DFT results

formula, space group, case, method, remark, magnetic moment [μB/atom]
NbTa2VSe8 (niobium tantalum vanadium selenide), P-1, -, r2SCAN, not the ground state, 0.26
corundum V2O3, R-3c, -, r2SCAN+D3(BJ)-ATM, doubtful: the result may owe much to the strain of another method's geometry, 0.80
VCl3, R-3, -, PBE+D3(BJ), -, 0.50
Co2PtPdNi8 intermetallic, Pm, -, PBE, -, 0.79
CoFe intermetallic, Cmme, "(010) surface plane, 4.0 Å film", PBE, -, 2.29
rutile CrO2, P42/mnm, "(100) surface, 6.6 Å film", PBE, -, 0.67
FeNiTlS2 (iron nickel thallium sulfide), I-4m2, -, LDA, not the ground state, 0.41
MgFeF4 (magnesium iron fluoride), Cmmm, -, LDA, -, 0.67
HfWV2O8 (hafnium tungsten vanadium oxide), Pmmm, -, LDA, -, 0.27
Fe2CoPt, Cmcm, "(001) surface, 8.1 Å film", r2SCAN, -, 2.07
TiVO4 (titanium vanadium oxide), I-4m2, -, PBE, -, 0.16
NiFe intermetallic, R-3m, "(11-20) surface plane, 3.8 Å film", PBE, -, 1.79